Calculated properties

r2SCAN+rVV10 with HSE06 band edges run on Pnma Ca2Si(001) on Fm-3m NaH(100) finished: barrier height for holes going from Ca₂Si to NaH = 3.25 eV, barrier height for electrons going from NaH to Ca₂Si = -0.973 eV
r2SCAN+rVV10 with HSE06 band edges run on cadmium fluoride (111) (Fm3̄m) on a CaMg₂As₂(0001) (P3̄m1) substrate finished: barrier height for holes going from CdF₂ to CaMg₂As₂ = -5.06 eV, barrier height for electrons going from CaMg₂As₂ to CdF₂ = -1.68 eV
r2SCAN+rVV10 with HSE06 band edges run on magnesium bromide (0001) (P3̄m1) on a MgAl₂Se₄(0001) (R3̄m) substrate finished: barrier height for holes going from MgBr₂ to MgAl₂Se₄ = -2.59 eV, barrier height for electrons going from MgAl₂Se₄ to MgBr₂ = 0.913 eV
r2SCAN+rVV10 with HSE06 band edges run on aluminum fluoride (101̄4) (R3̄c) on a phosphorus pentoxide (100) (Pnma) substrate finished: barrier height for holes going from AlF₃ to P₂O₅ = -1.80 eV, barrier height for electrons going from P₂O₅ to AlF₃ = 1.34 eV
r2SCAN+rVV10 with HSE06 band edges run on magnesium chloride (0001) (P3̄m1) on a gadolinium vanadate (100) (I4₁/amd) substrate (remark: 4f levels left out) finished: barrier height for holes going from MgCl₂ to GdVO₄ = -0.559 eV, barrier height for electrons going from GdVO₄ to MgCl₂ = 1.98 eV
r2SCAN+rVV10 with HSE06 band edges run on Fm-3m NaCl(100) on P-4m2 AlInP2(001) [zincblende (100)] finished: barrier height for holes going from NaCl to AlInP₂ = -3.61 eV, barrier height for electrons going from AlInP₂ to NaCl = 0.893 eV
r2SCAN+rVV10 with HSE06 band edges run on calcium oxide (100) (Fm3̄m) on a scandium tantalate (111̄) (P2/c) substrate finished: barrier height for holes going from CaO to ScTaO₄ = 0.856 eV, barrier height for electrons going from ScTaO₄ to CaO = 0.375 eV
r2SCAN+rVV10 with HSE06 band edges run on silver iodide (110) (F4̄3m) on a cadmium telluride (110) (F4̄3m) substrate finished: barrier height for holes going from AgI to CdTe = -0.337 eV, barrier height for electrons going from CdTe to AgI = 0.647 eV
r2SCAN+rVV10 with HSE06 band edges run on sodium iodide (110) (Fm3̄m) on a BaSiN₂(010) (Cmce) substrate finished: barrier height for holes going from NaI to BaSiN₂ = -1.84 eV, barrier height for electrons going from BaSiN₂ to NaI = -1.51 eV
r2SCAN+rVV10 with HSE06 band edges run on magnesium chloride (0001) (P3̄m1) on an indium antimonide (110) (F4̄3m) substrate finished: barrier height for holes going from MgCl₂ to InSb = -4.43 eV, barrier height for electrons going from InSb to MgCl₂ = 2.48 eV
r2SCAN+rVV10 with HSE06 band edges run on I41/a BaWO4(001) on Cmc21 BaZnF4(010) finished: barrier height for holes going from BaWO₄ to BaZnF₄ = 1.34 eV, barrier height for electrons going from BaZnF₄ to BaWO₄ = 0.386 eV
r2SCAN+rVV10 with HSE06 band edges run on beryllium selenide (110) (F4̄3m) on a cadmium sulfide (112̄0) (P6₃mc) substrate finished: barrier height for holes going from BeSe to CdS = 0.922 eV, barrier height for electrons going from CdS to BeSe = 2.07 eV